Formula, Space group, System, Functional, Remark, Result
In3AlAs4, "P-43m, no. 215", "point defect B_{i}, ordered phase of the alloy", HSE06, a charge may not be stable; a lower state may be missing; this method missed its lab check, highest stable charge 3 e
B-Ta2O5, "C2/c, no. 15", point defect Pt_{Ta}, r2SCAN with HSE06 band edges, the carriers may be the host's own; a charge may not be stable; a further charge may be stable, highest stable charge 3 e
AlN, -, point defect O_{i}, r2SCAN with HSE06 band edges, a lower state may be missing, highest stable charge 1 e; lowest stable charge -2 e
Si, -, point defect W_{i}, r2SCAN with HSE06 band edges, a lower state may be missing; a charge may not be stable, highest stable charge 2 e